pristine rhodium (111) substrate, surface Rh atom (bonded to 9 Rh, and to Br of the adsorbate; level with the adsorbate-free surface's top heavy atom; one of 3 alike) beside adsorbed atomic Br, θ = 1.01 nm⁻²
functional: r2SCAN ΔSCF on r2SCAN+rVV10 geometries
Rh 3d5/2 core-level binding energy (CLBE, Fermi-level reference, aligned to one measured peak): 306.87 eV
binding energy offset of the rhodium 3d5/2 photoemission peak from the substrate's own peak: -0.35 eV
initial-state contribution to the substrate-referenced rhodium 3d5/2 binding-energy shift: -0.41 eV
Rh 3d5/2 final-state shift vs. the substrate line: 0.06 eV